First-principles data

Al2AsGe4Y3Zn2 (R3m) by r2SCAN, with independent particles -> extinction coefficient k of the film at 365 nm 2.65, 365 nm refractive index (RI) of the film 3.33
AsGaGeInLi (R3m) by r2SCAN+rVV10 with the gap of HSE06, with independent particles -> extinction coefficient k of the film at 365 nm 2.24, 365 nm refractive index (RI) of the film 3.91
PbSc2SeTe3 (Pnma) by r2SCAN with the gap of HSE06, with independent particles -> extinction coefficient k of the film at 365 nm 2.36, 365 nm refractive index (RI) of the film 3.56
BDy2PbY (P4/mmm) by r2SCAN, with independent particles -> extinction coefficient k of the film at 365 nm 3.25, 365 nm refractive index (RI) of the film 3.23
BiNbO4 (Pnna) by r2SCAN with the gap of HSE06, with independent particles -> extinction coefficient k of the film at 365 nm 0.00, 365 nm refractive index (RI) of the film 2.49
Al4LaNaSi4 (P4/mmm) by r2SCAN, with independent particles -> extinction coefficient k of the film at 365 nm 3.45, 365 nm refractive index (RI) of the film 3.27
BiGa4Sb3 (Pmn21) by r2SCAN, with independent particles -> extinction coefficient k of the film at 365 nm 3.24, 365 nm refractive index (RI) of the film 3.30
O9Sc2Ti3 (C2/c) by r2SCAN with the gap of HSE06, with independent particles -> extinction coefficient k of the film at 365 nm 0.00, 365 nm refractive index (RI) of the film 2.48
NORe3 (R-3m) by r2SCAN, with independent particles -> extinction coefficient k of the film at 365 nm 2.99, 365 nm refractive index (RI) of the film 4.11
LuB12 (Fm-3m) by r2SCAN, with independent particles -> extinction coefficient k of the film at 365 nm 1.62, 365 nm refractive index (RI) of the film 3.00
BRe2Ta (Cmcm) by r2SCAN, with independent particles -> extinction coefficient k of the film at 365 nm 3.32, 365 nm refractive index (RI) of the film 3.95
IrRhSb2Se2 (P21) by r2SCAN with the gap of HSE06, with independent particles -> extinction coefficient k of the film at 365 nm 2.58, 365 nm refractive index (RI) of the film 3.90
OsTe3 (Pnnm) by r2SCAN+rVV10, with independent particles -> extinction coefficient k of the film at 365 nm 2.29, 365 nm refractive index (RI) of the film 3.30